Simulation summary

DFT (r2SCAN) predicts that BaTiHO2 [P4/mbm] has a formation energy of -2.5 eV atom⁻¹.
r2SCAN+U gives Ta2V4O9 [C2/c] a compression modulus of 168 GPa.
r2SCAN+rVV10 gives alpha′-Ag3In [Pm-3m] a formation energy of -0.1 eV atom⁻¹.
DFT (r2SCAN) predicts that SrZnOS [P63mc] has a shear modulus of 34 GPa and a modulus of elasticity of 87 GPa.
hybrid DFT (HSE06) gives Y2ZrS5 [Pnma] a computed band-gap energy of 2.0 eV.
DFT (r2SCAN) gives the (103) surface of BaLa2Se2F4 [I4/mmm] a surface energy γ of 0.6 J/m².
r2SCANh predicts that PbTiO3 [P63mc] has a formation energy of -2.5 eV atom⁻¹. In the lab, PbTiO3 (macedonite, P4mm) shows a formation enthalpy of -1198.7 kJ/mol (298.15 K).
DFT (r2SCAN) predicts that BeAl2S4 [I-4] (temperature: 300) has a phonon thermal conductivity κ_ph in the direction where it is highest, from the Boltzmann equation with r2SCAN at 300 K of 27.22 W m-1 K-1, an isotopically pure average lattice thermal conductivity at 300 K (r2SCAN, BTE) of 24.50 W m-1 K-1, a r2SCAN BTE 4ph share of heat-carrying phonon scattering at T = 300 K of 4.5 %, a phonon MFP at 50% of cumulative κ_L at 300 K from the Boltzmann transport equation with r2SCAN of 108.8 nm, an a-axis lattice thermal conductivity at 300 K (r2SCAN, phonon BTE) of 22.59 W m-1 K-1 and a lattice thermal cond. κ_latt ∥ b (T = 300 K, r2SCAN, Boltzmann eq.) of 22.59 W m-1 K-1.